Simulation summary

[SCAN] ordered Hf0.5Ti0.5SSe (space group Pm), neutral sulfur vacancy defect (VS) (next to 1 Hf and 2 Ti), 24-atom supercell, elemental reference states (remark: doubtful: it includes the strain energy of another functional's geometry): defect formation enthalpy ΔHf = 2.61 eV
[BEEF-vdW] FrOsF6 (space group R-3), neutral fluorine vacancy defect (VF), 24-atom supercell, elemental reference states (remark: doubtful: it includes the strain energy of another functional's geometry): defect formation enthalpy ΔHf = 3.96 eV
[GGA-PBEsol] Y5HfN6 (space group C2/m), neutral yttrium vacancy defect (VY) (site 2 of 3), 36-atom supercell, elemental reference states: defect formation enthalpy ΔHf = 5.63 eV
[r²SCAN] Ba3Fe2SnO9 (space group P4/mmm), neutral oxygen vacancy defect (VO) (site 4 of 4), 30-atom supercell, elemental reference states: defect formation enthalpy ΔHf = 0.84 eV
[PET-OMat-S (machine-learned potential)] FeRhNi6 (space group P-6m2), neutral nickel vacancy defect (VNi) (site 2 of 2), 24-atom supercell, elemental reference states: defect formation enthalpy ΔHf = 1.49 eV
[GGA-PBEsol] TiTaRu6 (space group P4/mmm), neutral tantalum vacancy defect (VTa), 32-atom supercell, elemental reference states: defect formation enthalpy ΔHf = 3.90 eV
[LDA] Ti4GaGe7 (space group C2), neutral germanium vacancy defect (VGe) (site 2 of 5), 48-atom supercell, elemental reference states (remark: doubtful: it includes the strain energy of another functional's geometry): defect formation enthalpy ΔHf = 1.35 eV
[HSE] Sn3Ge5Se5Te3 (space group Cm), neutral Se vacancy (site 4 of 4), 32-atom cell, from the pure elements (remark: doubtful: it includes the strain energy of another functional's geometry): defect formation enthalpy ΔHf = 2.26 eV
[MACE-MPA-0 (machine-learned potential)] La2Cu2Ga (space group C2/m), neutral gallium antisite on the copper site (GaCu), 35-atom supercell, elemental reference states (remark: doubtful: it relaxed to a cell whose proportions differ from the given one's by over 8%): defect formation enthalpy ΔHf = -0.57 eV
[HSE] MgCdZnS3 (space group Cm), neutral magnesium antisite on the cadmium site (MgCd), 36-atom supercell, elemental reference states (remark: doubtful: it includes the strain energy of another functional's geometry): defect formation enthalpy ΔHf = -1.61 eV
[SCAN+rVV10] CsAuSe2S (space group C2/c), neutral selenium vacancy defect (VSe), 30-atom supercell, elemental reference states (remark: doubtful: it includes the strain energy of another functional's geometry): defect formation enthalpy ΔHf = 0.51 eV
[GGA-PBEsol] ordered Hf0.5Zr0.5Sb0.5As0.5 (space group P-6m2), neutral antimony antisite on the zirconium site (SbZr), 32-atom supercell, elemental reference states: defect formation enthalpy ΔHf = 3.70 eV
[PET-OMat-S (machine-learned potential)] MnIr4Ga3 (space group I4/mmm), neutral carbon interstitial defect (C(i)), 32-atom supercell, elemental reference states: defect formation enthalpy ΔHf = 3.10 eV
[r²SCAN+D3(BJ)-ATM] pyrite-type PdN2, neutral lithium interstitial defect (Li(i)), supercell of 48 atoms, under palladium-rich conditions (remark: doubtful: it includes the strain energy of another functional's geometry): defect formation enthalpy ΔHf = -0.12 eV
[GGA-PBEsol] NbW2Mo3 (space group Cmmm), neutral molybdenum antisite on the tungsten site (MoW), 36-atom supercell, elemental reference states: defect formation enthalpy ΔHf = -0.01 eV
[SevenNet-0 (machine-learned potential)] UPd5Al2 (space group Fmmm), neutral H interstitial, 32-atom cell, from the pure elements: defect formation enthalpy ΔHf = -0.03 eV